DFT results

At the r²SCAN+U level, Ba₃FeSb₂O₆ (C2/m) shows a sizes of spin moments (with spin-orbit coupling, Fe) of 3.40 μB.
At the r²SCAN shifted to the HSE06 gap level, Na₂MgPuS₄ (P2/m) shows a refractive index at long wavelengths of 2.31, an electronic permittivity of 5.35, a refractive index at 589 nm of 2.56, a birefringence at long wavelengths of 0.257, a birefringence at 589 nm of 0.354 and an onset of direct absorption at 1 per μm of 2.01 eV.
According to DFT (r2SCAN), Sr2Pt4GaAl3 (P-4m2) has a colour CIELAB (L*) of 85, a colour CIELAB (a*) of -1, a colour CIELAB (b*) of 8 and a colour CIELAB (C*) of 8.
According to DFT (r2SCAN), Pt₃AuBe₂ (P4/mmm) has a permittivity at 633 nm (ε1) of -9.7 and a permittivity at 633 nm (ε2) of 20.
At the r²SCAN+rVV10 level, Na₂Sc₂HfSe₆ (C2/m) shows a nearest neighbours (Hf–Se) of 2.67 Å, a nearest neighbours (Sc–Se) of 2.71 Å and a nearest neighbours (Na–Se) of 2.95 Å.
At the DFT (r2SCAN) level, W5RuPt4 (P4/mmm) shows a formation energy of -0.14 eV per atom.
At the hybrid DFT (HSE06) level, CaY₄S₇ (Cm) shows a calculated band gap of 1.94 eV.
According to DFT (r2SCAN), La₃Ni₂Ga (P2₁/c) has an electrons per atom (filled shells, La 5d) of 2.3, a band centre from the Fermi level (filled shells, La 5d) of -1.74 eV, an electrons per atom (filled shells, La 4f) of 0.2, a band centre from the Fermi level (filled shells, La 4f) of -1.45 eV, an electrons per atom (filled shells, Ni 3d) of 8.8 and a band centre from the Fermi level (filled shells, Ni 3d) of -2.06 eV.
According to r²SCAN+rVV10, K₂SnBr₆ (P4/mnc) has a band centre from the valence band top (filled shells, Br 4p) of -1.27 eV.
At the DFT (r2SCAN) level, Sc₂RuGe₂ (C2/m) shows an electrons per atom (filled shells, Ge 4p) of 3.1 and a band centre from the Fermi level (filled shells, Ge 4p) of -3.29 eV.
At the r²SCAN+rVV10 level, Cs₂ZnI₄ (Pnma) shows an electron density of states mass of 0.74 m_e, an effective density of conduction states at 300 K of 1.6e+19 per cm³, a distance to the next conduction band of 0.00 eV, a hole mass of 1.0 m_e, a hole density of states mass of 2.0 m_e and an effective density of valence states at 300 K of 7.3e+19 per cm³.
At the r²SCAN+U level, Zn₂FeTeO₆ (P1) shows a shear modulus of 54.3 GPa, a Young's modulus of 147 GPa, a Poisson ratio of 0.35, a density of 6.24 g/cm³, a hydrostatic bulk modulus of 164 GPa and a universal anisotropy index of 0.51.
According to r²SCAN shifted to the HSE06 gap, CaHgF₅ (C2/c) has a calculated onset above band gap of 0.22 eV, an onset of direct absorption at 10 per μm of 1.61 eV, a direct absorption at 589 nm of 14 per μm and an efficiency of an ideal solar cell 0.5 μm thick by direct absorption of 24.6 %.
According to r²SCAN+rVV10, Na₂InSbCl₆ (R3) has a calculated band gap of 2.97 eV.
According to DFT (r2SCAN), Sc6Ni5Cu (Cmmm) has a bulk modulus of 113 GPa.
According to r²SCAN+rVV10, La₃PtBi (Pnma) has an electrons per atom (filled shells, La 5d) of 2.1, a band centre from the Fermi level (filled shells, La 5d) of -2.00 eV, an electrons per atom (filled shells, La 4f) of 0.1, a band centre from the Fermi level (filled shells, La 4f) of -2.09 eV, an electrons per atom (filled shells, Pt 5d) of 8.8 and a band centre from the Fermi level (filled shells, Pt 5d) of -3.73 eV.